DFT results

r2SCAN meta-GGA run on rhombohedral KPdF6 (space group R-3m, rhombohedral), uniaxial strain ∥ [1-100]: -2.4% finished: V/N = 14 Å3/atom
HSE06+BSE run on monoclinic TiOF2 (space group C2/c, monoclinic) finished: binding energy E_bind of the lowest momentum-direct exciton = 0.917 eV, energy of the first bright exciton = 3.012 eV, n(589 nm) with excitonic effects = 2.451
rev-vdW-DF2 run on orthorhombic Ta2NbWSe8 (space group Pmm2, orthorhombic), (010) plane strained biaxially by +3% finished: electronic DOS in a window of about ±0.4 eV centered on the Fermi energy = 0.615 states/eV per atom, strain energy = 22.36 meV/atom, average in-plane stress (tensile positive) = 5.352 GPa
SevenNet-0 (machine-learned potential) run on hexagonal Ta5BSn3 (space group P63/mcm, hexagonal) (remark: without LO-TO splitting) finished: highest phonon wavenumber at q = 0 (without LO–TO splitting) = 393 cm^-1
DFT (PBEsol) run on cubic ReNi7 (space group Fm-3m, cubic) finished: formation energy from the elements = 0.1 eV/atom
HSE06 hybrid DFT run on monoclinic In4B2N4AsP (space group Cm, monoclinic) finished: average electron effective mass = 0.10 m0
PBEsol+D3 run on Ag2ZnSiS4 (space group Pc) finished: average electron effective mass = 0.20 m0
DFT (PBEsol) run on Cd4Cu2S5O (space group C2/m), on the lattice of Ca4Cu2S5O finished: electronic DOS in a window of about ±0.4 eV centered on the Fermi energy = 0.233 states/eV per atom
HSE06+D3(BJ) run on monoclinic Al4S3Se2Te (space group Cm, monoclinic) finished: calculated Eg = 0.0 eV
r2SCAN meta-GGA run on orthorhombic WIr5 (space group Amm2, orthorhombic), (100) plane strained biaxially by +1.2% finished: electronic DOS in a window of about ±0.2 eV centered on the Fermi energy = 0.767 states/eV per atom, strain energy = 8.516 meV/atom, average in-plane stress (tensile positive) = 7.841 GPa
MACE-MPA-0 (machine-learned potential) run on monoclinic Ti2Ni7 (space group C2/m, monoclinic) finished: formation energy from the elements = -0.3 eV/atom
HSE06 hybrid DFT run on tetragonal YCuZnIn2 (space group I4mm, tetragonal) finished: electronic DOS in a window of about ±0.2 eV centered on the Fermi energy = 0.347 states/eV per atom
r2SCAN meta-GGA run on tetragonal Ba2AlO4 (space group I4/mmm, tetragonal) finished: bulk modulus B = 97 GPa
DFT (PBEsol) run on EuS2 (space group P21/c) finished: electronic DOS in a window of about ±0.4 eV centered on the Fermi energy = 2.010 states/eV per atom, degree of spin polarisation around EF = 91.66 %, largest single-site spin moment (m_max) = 6.350 μ_B
HSE06 hybrid DFT run on SnCd3SeTe3 (space group Amm2) finished: unit-cell parameter a = 4.528 angstrom, lattice constant b = 10.50 angstrom, c lattice constant = 11.09 angstrom, mass density = 5.781 g cm⁻³, nearest-neighbor distance averaged over all atoms = 2.812 angstrom, shortest Cd nearest-neighbour distance = 2.695 angstrom
DFT (PBEsol) run on hexagonal Ti3GeN2 (space group P63/mmc, hexagonal) finished: electronic DOS in a window of about ±0.4 eV centered on the Fermi energy = 0.450 states/eV per atom